Computed values

Mg3Y3Cu2Ga in P-62m, no. 189 by hybrid DFT (HSE06) (remark: doubtful: it includes the strain energy of another functional's geometry) → energy of formation -0.3 eV/atom
Cu4As in I4/m, no. 87 by PET-MAD-S 1.6 (machine-learned potential) → energy of formation 0.1 eV/atom
Ga3Al2As2Sb3 in I-4m2, no. 119 by PBEsol+D3(BJ) (remark: doubtful: it includes the strain energy of another functional's geometry) → energy of formation -0.1 eV/atom
Fe2Co5PtNi4 in P-1, no. 2 by DFT (PBEsol) → energy of formation 0.0 eV/atom
BaNiSb in P2_13, no. 198 by DFT (PBEsol) → energy of formation -0.6 eV/atom
Sr8Sn6SiGe in Fmm2 by DFT (LDA) (remark: doubtful: it includes the strain energy of another functional's geometry) → energy of formation -0.7 eV/atom
Ba2In6Sn in P-3m1, no. 164 by r²SCAN+SOC (remark: doubtful: it includes the strain energy of another functional's geometry) → energy of formation -0.5 eV/atom
Zr2NiSi2 in C2/m, no. 12 by DFT (PBEsol) → energy of formation -1.0 eV/atom
Sc4TiIr5 in P4/mmm, no. 123 by DFT (LDA) (remark: doubtful: it includes the strain energy of another functional's geometry) → energy of formation -1.0 eV/atom
In4GaAsSb4 in R3m, no. 160 by hybrid DFT (HSE06) (remark: doubtful: it includes the strain energy of another functional's geometry) → energy of formation -0.2 eV/atom
CaNi2In2 in I4/mmm by vdW-DF (remark: doubtful: it includes the strain energy of another functional's geometry) → energy of formation -0.1 eV/atom
InAl3P2Sb2 in Cmm2, no. 35 by DFT (r2SCAN) → energy of formation -0.4 eV/atom
Ta2O3 in R-3 by DFT (PBEsol) → energy of formation -2.5 eV/atom
BaRuCoO5 in C2/c, no. 15 by WC (remark: doubtful: it includes the strain energy of another functional's geometry) → energy of formation -1.6 eV/atom
Hf3VS2Se6 in Cm, no. 8, two-dimensional structure, 1-layer by r²SCAN+D3(BJ) → energy of formation -1.3 eV/atom
Al2O3 in P2_1/c, no. 14 by DFT (LDA) (remark: doubtful: it includes the strain energy of another functional's geometry) → energy of formation -3.4 eV/atom; vs measured: Al2O3 (corundum, R-3c): formation enthalpy = -1675.7 kJ/mol, or -3.4735 eV/atom (298 K, calorimetry)